Computed values

The band of the O-H stretch of hydrogen-bonded OH bonded to three Al (one mode per cell) at the reacting site after the step O-SiMe3* + AlMe3 → O-AlMe2* + SiMe4 (earlier: SiMe3(NMe2) binds at O-H and loses NMe2 as HNMe2) on hydroxylated α-Al2O3(0001), with 15.3 bridging OH per nm² (1.4 nm² cell) was studied in rev-vdW-DF2 (remark: such values missed their lab check in r2SCAN+rVV10; the product may have lower forms), where its wave number (harmonic) equals 3094 cm^-1.
Within PBE0-D4//rev-vdW-DF2, solid Ti(C9H19O4Si2)2(OSiMe3)2 (C9H19O4Si2 has SMILES C[Si](C)(C)OC(=O)C=C([O-])O[Si](C)(C)C) (molecular solid, space group: C2/c, formula units per primitive cell: 2, packing: hypothetical, from the Zr analog) (remark: the same calculation in rev-vdW-DF2 missed its lab check on differences between like compounds; melting and decomposition are ignored; this method overstates metal-organics' vapor pressures, on average over tenfold) is found to have a log10 of the vapor pressure in Pa at 25 °C of -1.6, a log10 of the vapor pressure in Pa at 75 °C of 1.5, a log10 of the vapor pressure in Pa at 125 °C of 3.7, a log10 of the vapor pressure in Pa at 175 °C of 5.5 and a sublimation temperature at 1 Torr vapor pressure of 361 K.
Within PBE0-D3(BJ)/SMD//B3LYP-D4, NH4⁺-assisted Ta–O cleavage by aqueous HF2⁻ in the TaO(OH)2-OTaO(OH)2 model of Ta2O5 (3 more waters included explicitly, 1 mol dm⁻³ etchant with its components already associated, metal first takes up the new ligand) (remark: this method missed its lab check; the vibrations don't confirm a saddle; includes the metal's uptake of water; the metal may hold too few waters; forms with a further bridge, which can be much lower, were left out) is found to have a G(TS2) − ΣG(isolated reactants) for the Ta–F bond-forming step at 25 °C of -84.2 kJ/mol.
A Cl atom (bonded to Si of the surface) of reacted BCl3 (split into BCl2 (on C and Si) and Cl (on Si)) on bare 4H-SiC(11-20) (coverage 0.93 per nm²) was studied in r²SCAN ΔSCF on r²SCAN+rVV10 geometries (remark: not checked against measurements; other products may be lower), where its Cl 2p3/2 core-level shift (CLS) from the line of Cl bound to B in gas-phase BCl3 equals -2.68 eV, its initial-state component of the Cl 2p3/2 binding energy shift with respect to Cl bound to B in gaseous BCl3 equals -0.76 eV and its Cl 2p3/2 BE shift due to final-state effects, referenced to Cl bound to B in BCl3 vapor equals -1.92 eV.